With DD-PBE0 on HSE06 geometries, we obtain for the tantalum interstitial (Ta_i) in c-Si (charge 0, spin 1/2, about C3v symmetry, nucleus: Ta with 10 Si at 2.45 to 2.81 Å, part of the defect and with the most spin) (remark: sensitive to the k-mesh) a net spin on the atom (in its Voronoi cell) of 0.289 electrons.